{"compound": "Sr2IrPtIn4", "space_group": "No. 38", "system": "on the lattice of Sr2CoIrIn4", "method": "PBEsol", "average DOS within approximately ±0.2 eV of the Fermi level [states/eV per atom]": 0.484}
{"compound": "MoRu2Ni2", "space_group": "No. 107", "system": "+3% shear strain between [001] and [110]", "method": "HSE06", "average DOS within approximately ±0.2 eV of the Fermi level [states/eV per atom]": 0.802, "E(ε) − E(0) [meV/atom]": 6.454, "shear stress [GPa]": 5.454}
{"compound": "TaRh", "space_group": "No. 63", "method": "r²SCAN", "average DOS within approximately ±0.2 eV of the Fermi level [states/eV per atom]": 0.671, "avg. Fermi velocity vF [10⁵ m/s]": 3.882, "Drude ħω_p (rms average over x, y and z) [eV]": 4.530, "direction-averaged ρλ [10⁻¹⁶ Ω m²]": 11.61, "relative energy vs. the P4/mmm polymorph [meV/atom]": 18.77}
{"compound": "Cr2CSn", "space_group": "No. 194", "system": "on the lattice of V2CSn", "method": "MS1", "average DOS within approximately ±0.2 eV of the Fermi level [states/eV per atom]": 0.487, "spin polarisation near the Fermi level [%]": -7.25, "largest local spin magnetic moment μ_spin [μ_B]": 1.576}
{"compound": "MgPtPd2", "space_group": "No. 123", "method": "HSE12s", "average DOS within approximately ±0.2 eV of the Fermi level [states/eV per atom]": 0.587, "avg. Fermi velocity vF [10⁵ m/s]": 5.375, "Voigt–Reuss–Hill shear modulus [GPa]": 49.27, "aggregate Young's modulus Y (VRH) [GPa]": 133.6, "elastic stiffness constant C11 [GPa]": 190.2, "elastic stiffness constant C12 [GPa]": 128.9}
{"compound": "CoAl3", "space_group": "No. 123", "method": "r²SCAN", "average DOS within approximately ±0.2 eV of the Fermi level [states/eV per atom]": 0.410, "avg. Fermi velocity vF [10⁵ m/s]": 6.251, "Drude ħω_p (rms average over x, y and z) [eV]": 6.215, "ħω_p,ab [eV]": 6.192, "ωp ∥ c [eV]": 6.260, "direction-averaged ρλ [10⁻¹⁶ Ω m²]": 10.05}
{"compound": "GaAl2Sb3", "space_group": "No. 71", "method": "r²SCAN", "average DOS within approximately ±0.2 eV of the Fermi level [states/eV per atom]": 0.324}
{"compound": "Cs2NaZnF6", "space_group": "Fm-3m", "system": "at 8 GPa", "method": "r2SCAN+D3(BJ)", "remark": "doubtful: the average over energy may be far from the value at the Fermi level itself, and can even change the other way", "average DOS within approximately ±0.2 eV of the Fermi level [states/eV per atom]": 0.896}
{"compound": "Pt2CuGa", "space_group": "No. 225", "method": "r²SCAN", "average DOS within approximately ±0.2 eV of the Fermi level [states/eV per atom]": 0.444, "avg. Fermi velocity vF [10⁵ m/s]": 6.726, "Drude ħω_p (rms average over x, y and z) [eV]": 6.903, "direction-averaged ρλ [10⁻¹⁶ Ω m²]": 8.411}
{"compound": "Hf2FeRh", "space_group": "P4/mmm", "method": "WC", "average DOS within approximately ±0.2 eV of the Fermi level [states/eV per atom]": 0.604, "avg. Fermi velocity vF [10⁵ m/s]": 4.382, "spin polarisation near the Fermi level [%]": 35.55, "largest local spin magnetic moment μ_spin [μ_B]": 1.006}
{"compound": "TaNbWCu3", "space_group": "No. 6", "method": "HSE06", "average DOS within approximately ±0.2 eV of the Fermi level [states/eV per atom]": 0.599}
{"compound": "Ta5Fe", "space_group": "P4/mmm", "system": "-2.4% biaxial strain in the (100) plane", "method": "HSE06", "average DOS within approximately ±0.2 eV of the Fermi level [states/eV per atom]": 0.769, "spin polarisation near the Fermi level [%]": 6.46, "largest local spin magnetic moment μ_spin [μ_B]": 2.453, "E(ε) − E(0) [meV/atom]": 18.03, "mean in-plane normal stress in the tension-positive convention [GPa]": -7.254}
{"compound": "YPdGa2", "space_group": "No. 166", "method": "HSEsol", "average DOS within approximately ±0.2 eV of the Fermi level [states/eV per atom]": 0.344, "avg. Fermi velocity vF [10⁵ m/s]": 6.659}
{"compound": "Ir3Si2", "space_group": "No. 164", "method": "MS-PBEl", "average DOS within approximately ±0.2 eV of the Fermi level [states/eV per atom]": 0.199}
{"compound": "Hf2Nb2N3", "space_group": "No. 44", "system": "on the lattice of Hf2W2N3", "method": "HSE12", "average DOS within approximately ±0.2 eV of the Fermi level [states/eV per atom]": 0.278}
{"compound": "In3Ir2Ag", "space_group": "No. 123", "method": "r²SCAN", "average DOS within approximately ±0.2 eV of the Fermi level [states/eV per atom]": 0.330}